The reaction N-H* + Mo(MeCp)(CO)2(NO) → N-Mo(CO)2(NO)* + MeCpH (Mo(MeCp)(CO)2(NO) = dicarbonyl(methylcyclopentadienyl)(nitrosyl)molybdenum) at a full inhibitor layer of acetic acid (bound by AcOH + NH2* → C2H3O2* + NH3; 4.3 per nm²) on amorphous Si3N4 with 4.3 NH2 and 4.3 NH per nm² (1.16 nm² cell) was studied in r2SCAN+rVV10 (remark: one patch of a glass that a learned potential made; the slab has a lower form), where its Bader atomic charge of the N atom taking part in the reaction, at the transition state equals -2.10 e, its Bader atomic charge of the H atom taking part in the reaction, at the transition state equals 0.36 e, its Bader atomic charge of the Mo atom taking part in the reaction, at the transition state equals 1.77 e and its Bader atomic charge of the C atom taking part in the reaction, at the transition state equals -0.20 e.